| formula | symmetry | method | remark | theoretical E_gap [eV] | lab value |
|---|---|---|---|---|---|
| NdVO4 | I41/amd | r2SCAN0 | 4f levels left out | 5.7 | optical gap 3.72 eV (zircon, single crystal, 298 K, UV-vis absorption) |